Calculated properties

crystal  space group  method  modulus of rigidity [GPa]  Young modulus [GPa]  Poisson's ratio  ρ_calc [g/cc]  modulus of hydrostatic compression [GPa]  universal anisotropy
cubic Rh3Sn7  Im-3m  r²SCAN  49.5  129  0.31  9.07  111  0.12
BaNiSn2Ge  I4mm  r²SCAN  40.1  100  0.25  7.09  66.8  0.02
Ca3AuIn3Si2  P-62m  r²SCAN  43.9  106  0.21  5.75  61.4  0.06
tetragonal Ti5NbFe4  P4/mmm  r²SCAN  92.5  238  0.29  6.75  186  0.40
hexagonal La3Ir2PtSn3  P-62m  r²SCAN  47.5  124  0.31  10.7  109  0.03
tetragonal YAlSn2  P4/mmm  r²SCAN  27.7  73.0  0.32  6.20  66.9  0.48
hexagonal Y3MnGa3Ge2  P-62m  r²SCAN  53.9  133  0.23  6.31  82.6  0.43
monoclinic Cu2P7  C2/m  r²SCAN  57.8  139  0.20  3.57  77.4  0.36